Calculated properties

formula  symmetry  system  functional  remark  free-to-bound emission peak (radiative electron capture, initial q = 0) [eV]
ZrO2  Pca21  Rh on Zr's site  r2SCAN with HSE06 band edges  such peaks were too low in GaN  2.56